Calculated properties

LDA+U run on CrOCl (chromium(III) oxide chloride) [Pmmn, #59], atomically thin sheet, 1L finished: largest atomic spin magnetic moment = 2.906 Bohr magnetons
HSEsol run on TiVO4 [Imm2, #44] finished: largest atomic spin magnetic moment = 0.856 Bohr magnetons
r2SCAN+D3(BJ)-ATM run on Ca3BSbO3 [P63/mmc], Cl substituting for O, 1 in 18 finished: largest atomic spin magnetic moment = 0.028 Bohr magnetons
DFT-HSE06 run on Al2O3 [Pbcn], V substituting for Al, 6.25% V (remark: doubtful) finished: largest atomic spin magnetic moment = 1.614 Bohr magnetons
r2SCAN+D3(BJ) run on MnS2O6F2 (manganese(II) fluorosulfate) [P-3, #147], atomically thin sheet, 1L finished: largest atomic spin magnetic moment = 4.447 Bohr magnetons
HISS run on FeSO4 (iron(II) sulphate) [Pmn21, #31], (100) surface, 8.9 Å slab (remark: not the ground state; doubtful: the result may have an error that comes from the set-up or the analysis) finished: largest atomic spin magnetic moment = 3.604 Bohr magnetons
PBEsol+SOC run on MnRh2Ga [Fm-3m, #225], (110) surface, 4.2 Å slab finished: largest atomic spin magnetic moment = 3.794 Bohr magnetons, largest absolute orbital contribution to an atom's magnetic moment = 0.015 Bohr magnetons
r2SCAN+D3(BJ) run on Ca2RhF8 [C2/m, #12] finished: largest atomic spin magnetic moment = 0.616 Bohr magnetons
DFT-PBEsol run on stannite copper cobalt tin sulphide finished: largest atomic spin magnetic moment = 1.856 Bohr magnetons
LDA+U run on RbCrS2O8 [P-3, #147] finished: largest atomic spin magnetic moment = 2.849 Bohr magnetons
LDA+U run on α-Cu3V2O8 [P-1] finished: largest atomic spin magnetic moment = 0.687 Bohr magnetons
PBEsol+SOC run on NdTe (neodymium monotelluride), (001)-oriented film, ≈10 Å thick, Nd → Mn substitution at the outermost Nd sites finished: largest atomic spin magnetic moment = 4.309 Bohr magnetons, largest absolute orbital contribution to an atom's magnetic moment = 3.072 Bohr magnetons
DFT-HSE06 run on FeCo2InN [P2/m, #10] finished: largest atomic spin magnetic moment = 2.518 Bohr magnetons
HSEsol run on cubic tripotassium bismuthide, neutral Cu_i, calculated in a cell of 32 atoms finished: largest atomic spin magnetic moment = 0.033 Bohr magnetons
HSE06+D3(BJ) run on MnV2S6 [C2/m, #12], atomically thin sheet, 1L (remark: doubtful) finished: largest atomic spin magnetic moment = 3.221 Bohr magnetons
LDA+U run on Ca3Mn6SI17 [Cm] finished: largest atomic spin magnetic moment = 4.568 Bohr magnetons
r2SCAN+rVV10 run on YMnGeO5 [P-1, #2] finished: largest atomic spin magnetic moment = 3.362 Bohr magnetons
DFT-PBEsol run on Rb5NaO2Te [P4/mmm], neutral Rb vacancy (12-fold site), 36-atom cell finished: largest atomic spin magnetic moment = 0.244 Bohr magnetons
DFT-r2SCAN run on CuPtF6 [P-1, #2] finished: largest atomic spin magnetic moment = 0.781 Bohr magnetons
DFT-r2SCAN run on LaNiO3 [R-3c, #167], (11-20) surface, 5.4 Å slab finished: largest atomic spin magnetic moment = 0.876 Bohr magnetons
r2SCAN+rVV10 run on LiMnPO5 [P-1, #2] finished: largest atomic spin magnetic moment = 2.430 Bohr magnetons
DFT (LDA) run on Sc2MnTeO8 [Cmmm, #65] finished: largest atomic spin magnetic moment = 2.675 Bohr magnetons
DFT-r2SCAN run on SrPuO4 [R-3m] finished: largest atomic spin magnetic moment = 2.236 Bohr magnetons
EV93 run on LaFeF6 [Fm-3m], (001) surface, 12.8 Å film finished: largest atomic spin magnetic moment = 4.191 Bohr magnetons
N12 run on CsCaMnCl6 [C2] finished: largest atomic spin magnetic moment = 3.585 Bohr magnetons
HISS run on RbCrSe2 [R-3m], (11-20) surface, 7.6 Å film finished: largest atomic spin magnetic moment = 3.333 Bohr magnetons
r2SCAN+rVV10 run on CaMnF6 [R-3, #148] finished: largest atomic spin magnetic moment = 2.567 Bohr magnetons
HSE12 run on Rb2ReI6 [Fm-3m, #225] (remark: not the ground state) finished: largest atomic spin magnetic moment = 2.474 Bohr magnetons
vdW-DF-C09 run on Mg2MnI6, atomically thin sheet finished: largest atomic spin magnetic moment = 4.458 Bohr magnetons
DFT-HSE06 run on PbSb2O6-type manganese(II) antimonate, (11-20) surface, 10.4 Å slab finished: largest atomic spin magnetic moment = 4.480 Bohr magnetons
DFT-r2SCAN run on MnCr2TiSe6 [R3] finished: largest atomic spin magnetic moment = 4.221 Bohr magnetons
DFT-PBEsol run on Ho2CF2, (11-20)-oriented film, ≈7 Å thick, Ho → Er substitution at the outermost Ho sites finished: largest atomic spin magnetic moment = 3.782 Bohr magnetons